| compound | case | functional | remark | energy relative to AcB CaB stacking [meV per unit cell] | vertical separation between the closest atomic planes of neighboring layers [Å] |
|---|---|---|---|---|---|
| bilayer of BiTeCl (Te-Bi-Cl from the bottom) on BiTeCl (Cl-Bi-Te from the bottom) midway between AcB CaB and AcB AbC stacking | site letters run upward through the stack, cations lowercase and anions uppercase | rev-vdW-DF2 | not checked against measurements; sensitive to the choice of valence shells | 24.85 | 3.327 |